DFT results

Crystal	Theory	Remark	Result
cubic GaN(110) on cubic GeTe(100)	r2SCAN+rVV10	-	ideal work of separation (W_sep) 1.02 J m-2; shortest film–substrate distance 1.97 Å; interface dipole barrier 0.0291 eV
Im-3m Na(110) on Fm-3m Li2O(111)	r2SCAN+rVV10	this method failed a lab check: work of separation	ideal work of separation (W_sep) 0.168 J m-2
NdPt2(110) on InGaSb2(100) [zincblende (110)]	r2SCAN+rVV10	-	shortest film–substrate distance 2.57 Å; interface dipole barrier -0.714 eV
CuInS2(110) covered by Gd2BiO2(001)	r2SCAN+rVV10 with HSE06 band edges	this method failed a lab check: a barrier's change between two metals on one substrate; 4f levels left out	Schottky barrier to the conduction band -0.317 eV; Schottky barrier to the valence band 1.51 eV
InGaSb2(100) [zincblende (110)] on InGaP2(112) [zincblende (110)]	r2SCAN+rVV10	-	ideal work of separation (W_sep) 0.821 J m-2; shortest film–substrate distance 2.29 Å; interface dipole barrier -0.513 eV
Na(100) on Ti4O5(001)	r2SCAN+rVV10	-	ideal work of separation (W_sep) 0.623 J m-2; shortest film–substrate distance 2.29 Å; work function of the film minus that of the substrate 0.641 eV
VP(10-10) on K3AuO(110)	r2SCAN+rVV10	-	shortest film–substrate distance 3.14 Å; interface dipole barrier 3.04 eV
TiN(001) on InTaO4(010)	r2SCAN+rVV10 with HSE06 band edges	-	Schottky barrier to the conduction band 1.27 eV